First-principles data

[r²SCAN] amorphous InGaZnO4 of low density (4.75 g/cm³), O atom (bonded to 1 In, 1 Ga and 2 Zn; 3.12 Å from the defect) at an O vacancy (charge 0; the missing O was bonded to 3 In and 1 Ga; nearest metals In at 1.6 Å, In at 2.2 Å, In at 2.5 Å, Ga at 2.6 Å and Zn at 3.4 Å) (remark: such values missed their lab check; a learned potential made the glass; the sign means little, as η is near 1): ¹⁷O quadrupolar coupling constant C_Q = 2.67 MHz, asymmetry parameter η of the electric field gradient tensor = 0.95